Calculated properties

Within optB88-vdW, Y₂Sc₄Sn₃O₂ (I4/mmm, #139) is found to have a N(E) within ~0.4 eV of E_F of 0.548 states/eV per atom.

Pd₅Pt₃Te₁₂ (Pm, #6) was studied in OFR2, where its N(E) within ~0.4 eV of E_F equals 0.396 states/eV per atom.

Mg₄LaZn₈ (C2/m, #12) was studied in r2SCAN+SOC, where its N(E) within ~0.4 eV of E_F equals 0.274 states/eV per atom.

Si-site Ge (GeSi) in Sc₂SiS (Cmcm, #63) (substituted fraction x = 1/8) was studied in HSE06, where its N(E) within ~0.4 eV of E_F equals 0.388 states/eV per atom.